With rev-vdW-DF2, we obtain for the reaction Sc(acac)3(g) + SiH2I2(g) → ScSi(s) + 9/2 C2H2(g) + 6 CO(g) + 7 H2(g) + 2 I(g) (acac: acetylacetonate) (remark: this method missed its lab check, putting depositions too far uphill) an electronic reaction energy ΔE_r of 28.35 eV, a thermodynamic driving force as ΔG of reaction at 200 °C, each gas at 1 bar of 14.42 eV, a thermodynamic driving force as ΔG of reaction at 300 °C, each gas at 1 bar of 11.96 eV and a thermodynamic driving force as ΔG of reaction at 400 °C, each gas at 1 bar of 9.50 eV. With HSE06 on r2SCAN geometries, we obtain for Mg on Ga's site at the threading edge (a-type) dislocation in GaN (P63mc) (Burgers vector 1/3⟨11-20⟩, line along [0001], glide plane (1-100), core structure: 8 ring, one defect per 10.4 Å of line) (remark: the same calculation in r2SCAN missed its lab check in Si; the clean core has a lower form, which was corrected for) a binding energy to the dislocation in charge state -1 (positive = attractive) of 1.11 eV and a binding energy to the dislocation in charge state 0 (positive = attractive) of 1.75 eV. Calculations on an ordered monolayer of the sulfonic acid C4H10O3S (R-SO3H → RSO3* + ½ H2, R = butyl) on (111) face of bare aluminum (3.63 × 10¹⁴ molecules/cm², 1 per cell) with optB88-vdW on rev-vdW-DF2 geometries (remark: not checked against measurements; a thicker slab binds a little more weakly) yield a monolayer formation energy per molecule from the uncoated substrate and the vapor (negative values favorable) of -2.70 eV. Calculations on Mn replacing Ti in anatase (TiO2) (charge -2, spin 5/2, about D2d symmetry, nucleus: O with 2 Ti at 1.86 to 1.87 Å and 1 Mn at 2.19 Å, 2.19 Å from the atom with the most spin, mean of 2 alike) with DFT-HSE06 (remark: the sign means little, as η is near 1) yield a ¹⁷O NQCC of 1.17 MHz and a quadrupolar asymmetry parameter η_Q of 0.95. With r2SCAN ΔSCF, we obtain for the complex formed by F replacing O and Si replacing Ge in alpha-quartz GeO2 (charge +1, atom: Si with 1 F at 1.59 Å and 3 O at 1.62 Å, part of the defect) (remark: such values missed their lab check; the frozen core may make Si's shifts 10 to 20% too large) a ΔE_B(Si 2p) relative to Si_Ge (q = 0) of 0.78 eV, an initial-state Si 2p binding-energy shift with respect to the Si_Ge defect with charge 0 of 0.59 eV and a Si 2p XPS shift due to final-state effects (referenced to silicon substituting for germanium in the 0 charge state) of 0.19 eV. Calculations on Re dissolved in AlRh (Pm-3m) (chemical-potential range limited by precipitation of the pure elements or by vacancies forming spontaneously, without other compounds as competing phases) with PBEsol on r2SCAN geometries (remark: the same calculation in r2SCAN missed its lab check) yield a Q (V_Rh mechanism, equilibrium, Rh-rich, from the most stable site) of 6.44 eV, an activation energy for Al-vacancy-mediated diffusion at equilibrium under Rh-rich conditions, referenced to the most stable site of 3.79 eV, an activation energy for Rh-vacancy-mediated diffusion at equilibrium under Al-rich conditions, referenced to the most stable site of 4.50 eV and a Q (V_Al mechanism, equilibrium, Al-rich, from the most stable site) of 9.60 eV. Calculations on gaseous SiFClI2 (name: chlorofluorodiiodosilane) with G0W0@ωB97X-D3(BJ)//ωB97X-D3(BJ) yield an ionisation energy of occupied level 1, counted from the highest, degenerate levels grouped of 10.1 eV, an ionisation energy of occupied level 2, counted from the highest, degenerate levels grouped of 10.4 eV, an ionisation energy of occupied level 3, counted from the highest, degenerate levels grouped of 10.7 eV, an ionisation energy of occupied level 4, counted from the highest, degenerate levels grouped of 11.0 eV, an ionisation energy of occupied level 5, counted from the highest, degenerate levels grouped of 11.8 eV and an ionisation energy of occupied level 6, counted from the highest, degenerate levels grouped of 12.9 eV. With optB88-vdW on rev-vdW-DF2 geometries, we obtain for an ordered monolayer of the phosphonic acid C12H27O3P (R-PO(OH)2 → RPO3H* + H*, R = dodecyl, H* on a surface anion) on α-Al2O3 (surface orientation (1-102), no adsorbates) (2.74 × 10¹⁴ molecules/cm², 2 per cell) (remark: this kind of calculation missed its lab check; such changes were mostly too negative; protons moved, so the layer isn't quite the equation's product) a surface-dipole contribution to the work function change on coating (vacuum-level step, no band bending) of -0.22 eV. Calculations on the aqueous cleavage of the Si-C bond of SiF3-C≡CH (a cluster model of a low-k film, as made or after a plasma) by OH⁻ (3 further explicit waters, etchant at 1 mol/L, associative path) with PBE0-D3(BJ)/SMD//B3LYP-D4 (remark: this method missed its lab check; no saddle was found, so a constrained structure stands in for it) yield a ΔG‡(TS1) vs. separated reactants (Si–O formation + H transfer, 25 °C) of 35.7 kJ mol⁻¹. With r2SCAN+rVV10, we obtain for the reaction GeH2* → Ge* + H2(g) (elimination from an adsorbed fragment; the group's H leaves with one of its own H atoms) bridging the two atoms of one dimer (Ge and Ge) on hydrogen-passivated (2×1) reconstruction of the germanium (001) surface, outside the reaction site (2.56 nm² supercell) (remark: not checked against measurements; the surface rearranged as it relaxed) an activation energy barrier (E_a) of 1.13 eV and a reverse barrier from the adsorbed products of 0.43 eV. Calculations on V_Ga near the SiO2/Al0.25Ga0.75N interface on the polar faces of Al0.25Ga0.75N (5.8 Å into the Al0.25Ga0.75N from interface 1, the metal face, (0001), of Al0.25Ga0.75N against SiO2, at a site bonded to 4 N, Fermi level at the VBM of Al0.25Ga0.75N, against α-Ga) with DFT-HSE06 (remark: one site in one model; a hybrid's energy for a metal is a doubtful reference; not checked against measurements) yield an E_form(q = 0) of 7.76 eV and an E_form(q = -1) of 9.27 eV. With transition-state theory on PBEsol with r2SCAN+rVV10's prefactor, we obtain for the Au monomer on monolayer MoTe2 (remark: the same calculation in r2SCAN+rVV10 missed its lab check on barriers; only a scale, as the barrier is under 3 kT) a per-path rate constant for hopping in the lowest-barrier direction at 400 °C of 1.1e+11 s⁻¹. Calculations on a surface O atom (bonded to Ir, and to C and Ir of the adsorbate; 0.8 Å above the adsorbate-free surface's top heavy atom) beside intact adsorbed (1,3-cyclohexadiene)(methylcyclopentadienyl)iridium on Ir(111)-(2×2) with 0.25 ML of O in fcc sites (θ = 0.98 nm⁻²) with RPBE ΔSCF on r2SCAN+rVV10 geometries (remark: its lab check passed, but had no case like this; partly dissociated, with a bond stretched by over 18%; a bond of the surface opens) yield an O 1s core-level binding energy (CLBE, Fermi-level reference, aligned to one measured peak) of 530.71 eV. With DFT-HSE06, we obtain for a near-interface V_Ga at HfO2/GaN(0001) (depth 1.6 Å in GaN, interface 2 = N-polar (000-1) GaN meeting HfO2, 4 N nearest neighbours) (remark: one site in one model; shallow levels aren't counted; includes a wider rearrangement of the stack; the defect moves or rebonds away from this site) a stable charge state q at E_F = E_V (GaN) of 4 e and a q (E_F at GaN CBM) of -3 e. Calculations on a random distribution of F on the Si sublattice of NiSi (Pnma) (6% of Si sites, equivalent to 3.1 per 100 total lattice sites) with DFT-PBEsol (remark: a cell changed shape, which a film might not allow) yield a smallest nearest-neighbour separation between fluorine atoms of 2.54 angstrom, a minimum interatomic distance r_min for F-Si pairs of 2.64 angstrom, a minimum interatomic distance r_min for F-Ni pairs of 2.01 angstrom, a smallest nearest-neighbour separation between silicon atoms of 2.55 angstrom, a minimum interatomic distance r_min for Si-Ni pairs of 2.19 angstrom and a smallest nearest-neighbour separation between nickel atoms of 2.55 angstrom. With r2SCAN+rVV10//rev-vdW-DF2, we obtain for the reaction TaF5* → TaF4* + F* on Si-terminated TaSi2(10-12) precovered with 15.7 F per nm² (1.53 nm² cell) (remark: the same calculation in rev-vdW-DF2 missed its lab check on clean surfaces' barriers; the layer has a lower arrangement that the search missed; the surface itself rearranges; counts from the reactant's rearranged layer; the search may have missed a lower arrangement of the layer; may include a further rebuilding of the surface) a transition-state energy relative to that on the clean surface, both referenced to the gas phase of 0.14 eV. Calculations on the complex formed by S replacing O and S replacing O in zincite (ZnO) (charge +1, spin 1/2, about Cs symmetry, nucleus: Zn with 3 O at 1.93 to 1.94 Å and 1 S at 2.34 Å, 2.34 Å from the atom with the most spin, mean of 2 alike) with PBEsol on HSE06 geometries (remark: this charge is never the stable one; the isotropic part lacks core polarization) yield a ⁶⁷Zn isotropic hyperfine interaction A_iso of -2.49 MHz and an axial component (A∥ − A_iso)/2 of the ⁶⁷Zn hyperfine tensor of 3.90 MHz. With PBEsol + Kubo-Greenwood, we obtain for randomly placed Ni vacancies in Ni3Al (Pm-3m) (2.9 per 100 lattice sites, or 4% of the Ni sites, begun with parallel moments, atoms at rest, averaged over directions) (remark: the extrapolation to zero broadening is over 20% unsure; spin-orbit coupling, which is left out, would probably raise it; any ferromagnetism of this host is weak, and may not be real) a single-spin-channel residual resistivity ρ_0 (spin parallel to the initial magnetisation) of 40 μΩ-cm and a spin-down residual resistivity (spin antiparallel to the initial moments) of 56 μΩ-cm. With PBEsol + defect scattering theory, we obtain for the complex formed by the N interstitial and a missing Al atom in ZrAl3 (I4/mmm) (vacancy on the 4d Al site, in a hole beside the vacant site, D023 structure) (remark: not checked against measurements) a direction-averaged residual resistivity per atomic percent in the dilute limit of 35.3 μΩ cm per at.%. With CCSD(T)//ωB97X-D3(BJ), we obtain for the gas-phase dissociation SiPhCl2 → SiPhCl + Cl (remark: not checked against measurements) a dissociation energy at 0 K of 3.18 eV. With harmonic transition-state theory on rev-vdW-DF2, we obtain for the reaction H2O* + Cl* → HCl* + OH* on Rh(100) (remark: this method missed its lab check on barriers; only an estimate, as no saddle converged; a reactant or product has no intact minimum) a log10 of the forward rate constant in site⁻¹ s⁻¹ at 200 °C and unit coverages of -4.2, a log10 of the forward rate constant in site⁻¹ s⁻¹ at 300 °C and unit coverages of -1.2 and a log10 of the forward rate constant in site⁻¹ s⁻¹ at 400 °C and unit coverages of 0.9. With ωB97M-V//r2SCAN+rVV10, we obtain for clean GaSb(110) with adsorbed NH2 (adsorbed without dissociation, 0.63/nm²) (remark: the same calculation in r2SCAN+rVV10 missed its lab check) an E_ads (negative for stable adsorption) of -2.07 eV. With r2SCAN+rVV10//rev-vdW-DF2, we obtain for NH3 on Cl-precovered Ru(0001) (5.9 Cl/nm²) (supercell area of 1.02 nm²) (remark: the same calculation in rev-vdW-DF2 missed its lab check on clean surfaces) an adsorption energy (negative values indicate binding) of -1.56 eV and a change in adsorption energy relative to the clean surface (positive = weaker binding) of -0.26 eV. Calculations on iPrOH/clean Pt(111) (adsorbed without dissociation, 0.94/nm²) with r2SCAN+rVV10 yield a closest bonding distance of adsorbate O to surface Pt of 2.26 angstrom, a largest Δr(C–O) upon adsorption of 0.034 angstrom and a largest Δr(O–H) upon adsorption of 0.010 angstrom. Calculations on an O vacancy near the interface of SiO2 on relaxed Si0.25Ge0.75(001) (0.4 Å into the Si0.25Ge0.75 from interface 2, at a site bonded to 2 Si) with DFT-HSE06 (remark: one site in one model) yield a net spin moment, q = 0 of 0.00 Bohr magnetons and a shortest Si···Si separation across the vacancy, charge state 0 of 2.45 angstrom. Calculations on Pd_i migration in W2C (P-31m) with DFT-r2SCAN (remark: not checked against measurements) yield a migration energy in the (001) plane of 1.74 eV, a migration energy for three-dimensional diffusion of 3.09 eV and a solution energy at the highest saddle point, relative to bulk Pd of 5.92 eV. Calculations on an additional O atom in a-W39Si23N38 (one amorphous cell, energetically most favourable site, Si 1.69 Å, Si 1.70 Å, W 2.31 Å nearby, zero-point energy excluded) with RPBE on rescaled r2SCAN geometries (remark: not checked against measurements; a most stable site has a host atom moved to another place, and a lower one may have been missed; a learned potential made the glass) yield an energy change per atom on dissolving from triplet O2 gas into the most stable site of -2.99 eV. Calculations on the etch step (*N)2SiF2 + COF2(g) → (*N)SiF3 + *N(COF) (COF2 breaking the Si-N back bond; once the site has reacted with 1 HF; the site also has a dative bond to *NH2) on (0001) surface of β-Si3N4 terminated by F (6.0 nm⁻²) and NH (6.0 nm⁻²) (cell area 1.50 nm²) with r2SCAN+rVV10 (remark: charges from the smooth valence density) yield a sum of the Bader charges of the atoms from the gas phase at the TS of -0.42 e and a net Bader charge on the atoms originating from the gas, with the products adsorbed of -0.56 e. With HISS, we obtain for the complex formed by a substitutional Pt dopant and a substitutional S dopant in Si-I (net spin moment: 1 μB for charge -1, 0 μB for charge -2, metastable defect configuration for charge -1) (remark: it has rearranged away from the named sites; one charge is never the lowest (negative U); such values missed their lab check) an emission bandwidth at 0 K for electron capture by a center of charge -1 of 0.15 eV and an emission FWHM at 0 K for hole capture in charge state -2 of 0.06 eV. With DFT-HSE06, we obtain for Nb on Hf's site next to interstitial F in monoclinic HfO2 (P21/c) (charge +1, spin 1/2, about C1 symmetry, nucleus: Hf with 7 O at 2.05 to 2.26 Å, 3.01 Å from the atom with the most spin) (remark: the isotropic part lacks core polarization) a ¹⁷⁷Hf A-tensor eigenvalue of smallest magnitude of -6.19 MHz, a ¹⁷⁷Hf principal hyperfine coupling constant (middle by magnitude) of -6.45 MHz and a largest-magnitude principal value of the ¹⁷⁷Hf hyperfine tensor of -7.16 MHz. With DFT-r2SCAN, we obtain for an O atom (neighbours Ga at 1.82 Å (which has 4 O), Ga at 1.90 Å (4 O), Zn at 2.03 Å (4 O)) in Ga-Zn-O in the amorphous phase (Ga:Zn at. ratio 5:1) (non-defective cell, melt-quench realization 4) (remark: not checked against measurements; a learned potential made the glass) an O 1s binding energy shift without final-state effects, relative to the O average in the defect-free film of 0.04 eV. Calculations on the complex formed by F replacing C and Sc replacing Si in 4H-SiC (4H polytype, charge +1, spin 1/2, on the hexagonal site of C and the quasi-cubic site of Si, about Cs symmetry, nucleus: Si with 4 C at 1.87 to 1.90 Å, 2.92 Å from the atom with the most spin, mean of 2 alike) with r2SCAN on HSE06 geometries (remark: the isotropic part lacks core polarization) yield an isotropic hyperfine constant a(²⁹Si) of -30.3 MHz and a b(²⁹Si) (A∥ = a + 2b) of -2.21 MHz.